First-principles data

With r2SCAN meta-GGA, we obtain for Cs$_{2}$MgMnH$_{6}$ (P$\bar{3}$m1) a mean Bader basin volume (Cs) of 39.3 Å³, a mean Bader basin volume (Mg) of 6.1 Å³, a mean Bader basin volume (Mn) of 12.3 Å³ and a mean Bader basin volume (H) of 12.3 Å³.
Calculations on CuFeCrS$_{4}$ (P4$_{1}$22) with r2SCAN meta-GGA yield a mean Bader basin volume (Cu) of 13.2 Å³, a mean Bader basin volume (Fe) of 9.2 Å³, a mean Bader basin volume (Cr) of 9.4 Å³ and a mean Bader basin volume (S) of 20.7 Å³.
With r2SCAN meta-GGA, we obtain for YAg2Si2 (I4/mmm) a mean Bader basin volume (Y) of 16.0 Å³, a mean Bader basin volume (Ag) of 18.9 Å³ and a mean Bader basin volume (Si) of 19.0 Å³.
Calculations on CdZn$_{2}$F$_{6}$ (C2/m) with r2SCAN meta-GGA yield a mean Bader basin volume (Cd) of 14.8 Å³, a mean Bader basin volume (Zn) of 8.8 Å³ and a mean Bader basin volume (F) of 14.5 Å³.
With r2SCAN meta-GGA, we obtain for TiAl (titanium monoaluminide) (I4$_{1}$/amd) a mean Bader basin volume (Ti) of 13.0 Å³ and a mean Bader basin volume (Al) of 19.5 Å³.
Calculations on ScMg$_{3}$Rh$_{4}$ (R$\bar{3}$m) with r2SCAN meta-GGA yield a mean Bader basin volume (Sc) of 9.7 Å³, a mean Bader basin volume (Mg) of 5.2 Å³ and a mean Bader basin volume (Rh) of 24.0 Å³.
With r2SCAN meta-GGA, we obtain for La$_{3}$Cu$_{2}$Zn$_{2}$Si$_{4}$ (Immm) a mean Bader basin volume (La) of 22.3 Å³, a mean Bader basin volume (Cu) of 14.6 Å³, a mean Bader basin volume (Zn) of 18.9 Å³ and a mean Bader basin volume (Si) of 21.4 Å³.
With r2SCAN+rVV10, we obtain for RbCoNpS3 (P21/m) a mean Bader basin volume (Rb) of 27.1 Å³, a mean Bader basin volume (Co) of 12.8 Å³, a mean Bader basin volume (Np) of 19.4 Å³ and a mean Bader basin volume (S) of 30.1 Å³.
Calculations on MgAu$_{2}$ (Cmcm) with r2SCAN meta-GGA yield a mean Bader basin volume (Mg) of 5.6 Å³ and a mean Bader basin volume (Au) of 23.4 Å³.
Calculations on CuCrF$_{5}$ (C2/m) with r2SCAN+U yield a mean Bader basin volume (Cu) of 10.3 Å³, a mean Bader basin volume (Cr) of 7.4 Å³ and a mean Bader basin volume (F) of 14.4 Å³.
With r2SCAN meta-GGA, we obtain for Y$_{2}$MgAl$_{3}$ (P6$_{3}$/mmc) a mean Bader basin volume (Y) of 18.2 Å³, a mean Bader basin volume (Mg) of 7.0 Å³ and a mean Bader basin volume (Al) of 28.2 Å³.
Calculations on Zr$_{5}$CuSn$_{3}$ (P6$_{3}$/mcm) with r2SCAN meta-GGA yield a mean Bader basin volume (Zr) of 16.7 Å³, a mean Bader basin volume (Cu) of 18.7 Å³ and a mean Bader basin volume (Sn) of 29.3 Å³.